A sheet of Sn₃S₅Se in R3, no. 146 (number of layers: 3) was studied in PBEsol+D3(BJ) (remark: doubtful), where its electron affinity (EA) equals 5.38 eV. Within rSCAN, the In₂NAs(100) surface in Pmn2₁, no. 31 (7.8 Å thick layer) is found to have an electron affinity (EA) of 4.39 eV.